| Crystal | Symmetry | Case | Functional | Remark | Result |
|---|---|---|---|---|---|
| bare Ir(111) | - | ordered monolayer of the alkyne C8H6 (R-C≡CH → RCC* + ½ H2, R = phenyl) | BEEF-vdW on rev-vdW-DF2 geometries | this kind of calculation missed its lab check | surface density that minimises the energy per adsorbed molecule (3.93, 4.49 and 5.24 compared) 3.93 molecules/nm² |
| O2_i molecule in a-In-Ga-Zn-O at an In:Ga:Zn atomic ratio of 2:1:1 | - | - | DD-PBE0 | a learned potential made the glass; not checked against measurements; only 4 of 8 sites gave a value; it may sooner change its charge at most sites; a lower hop is often missed; one hop doesn't show how mobile it is; the sites that gave a value needn't be typical | standard deviation across sites adjoining voids of the lowest barrier height ΔE‡ for one-step relocation of O2 (net charge 0) 0.96 eV |
| ordered Hf0.5Zr0.5O2 | Pc | Ti substitutional on Hf adjacent to an Y substitutional on Hf, polar orthorhombic phase, Hf and Zr in alternate (001) planes, charge 0, spin 1/2, about C1 symmetry, nucleus: Zr with 7 O at 2.03 to 2.25 Å, 3.18 Å from the atom with the most spin | HSE06 hybrid DFT | hardly checked against measurements for such a metal; a lower, rearranged state exists; the isotropic part is numerically unsure by about 3 MHz; the isotropic part lacks core polarization | isotropic ⁹¹Zr HFCC 3.10 MHz |
| the reaction Ru(Me-amd)2(CO)2(g) + HCHO(g) → Ru(s) + 2 C2H2(g) + 4 HCN(g) + 3 CO(g) + 6 H2(g) | - | Me-amd: N,N'-dimethylacetamidinate | ωB97M(2) with measured sublimation enthalpies | the same calculation in ωB97M-V missed its lab check | enthalpy of reaction at 298 K 11.31 eV |